Cleavage along a (111) plane doped with Zr at Rh sites in rhodium metal (Rh) [No. 225] (4.0 Zr per nm² or 1 per 4 primitive cells of the plane, neutral cell, cut between atomic planes 2.19 Å apart, with Zr on the relaxed surface after cleaving) was studied in DFT (r2SCAN) (remark: r2SCAN probably overstates the clean faces' magnetism), where its net Bader charge of zirconium equals 1.65 e, its closest Zr-Rh contact equals 2.695 Å and its height of zirconium relative to the outermost substrate atom equals 0.20 Å.
La on Hf's site next to a vacancy of O in HfZrO4 [Pc] (polar orthorhombic phase, Hf and Zr in alternate (001) planes, charge -1, on the O site with 2 Hf at 2.04 to 2.13 Å and 1 Zr at 2.17 Å, atom: Zr with 6 O at 2.06 to 2.30 Å, 2.2 Å from the defect) was studied in DFT (r2SCAN) (remark: the vacancy's electrons may be shared out unevenly), where its Zr Bader charge q (ground state) equals 2.09 e and its change in Zr Bader charge relative to the perfect crystal equals -0.58 e.
Within DFT (r2SCAN), an Zr atom inserted into amorphous TiSi (relaxed from the largest voids, mean over sites) (remark: a learned potential made the glass) is found to have a net Bader charge on Zr in the relaxed resting position of 1.14 e, a V_Bader(Zr) at the energy minimum of 15.5 Å3, a Zr magmom, relaxed site of 0 μB and a distance from Zr to its nearest neighbor at rest of 2.64 Å.
A Zr atom (bonded to 3 N and 5 C) of intact adsorbed ZrCp(NMe2)3 on p(2×2) asymmetric-dimer reconstruction of clean Ge(100) (coverage 0.78 per nm²) was studied in r2SCAN on r2SCAN+rVV10 geometries (remark: less sure, as electrons probably drifted into a level that the hole pulls down), where its Bader charge of Zr with the core hole (hole charge included) equals 2.00 e and its change in adsorbate Bader electron population from the ground state to the core-hole state (overestimates electron transfer) equals 0.50.
Within r2SCAN on r2SCAN+rVV10 geometries, a surface Zr atom (bonded to 8 O; 1.9 Å below the adsorbate-free surface's top heavy atom) beside intact adsorbed SiMe3(OEt) on hydroxylated (-111) face of monoclinic-phase ZrO2 bearing 4.5 bridging OH groups per square nanometer (coverage 0.75 per nm²) (remark: a bond of the surface opens) is found to have a ground-state QTAIM charge of Zr of 2.67 e and a Bader charge of Zr with the core hole (hole charge included) of 2.71 e.